First-principles data

We ran r²SCAN + defect scattering theory on a B_i center in Ni1 Si2 (Fm-3m, No. 225) (remark: not checked against measurements; the real crystal may never be dilute in its defects) and found that its residual resistivity per atomic percent in the dilute limit is 9.43 μΩ cm per at.%.

We ran RPBE + defect scattering theory on a Cr_Co center in Co1 Si2 (Fm-3m, No. 225) (remark: not checked against measurements; it's magnetic in only some functionals) and found that its residual resistivity per atomic percent in the dilute limit is 10.6 μΩ cm per at.%.